crystal, case, theory, remark, "core-level Mo 3d5/2 binding energy (from the Fermi level, calibrated to one measured line) [eV]", core-level Mo 3d5/2 binding-energy shift (relative to the substrate's own line) [eV]
bare Mo(110) surface, "surface Mo atom (bonded to 10 Mo, and to 2 C and O of the adsorbate; 0.1 Å above the adsorbate-free surface's top heavy atom) beside intact adsorbed Ru(acac)3, coverage 0.65 per nm²", RPBE ΔSCF on r²SCAN+rVV10 geometries, "its lab check passed, but had no case like this; partly dissociated, with a bond stretched by over 18%; at best metastable, as a reacted form is lower", 227.83, -0.06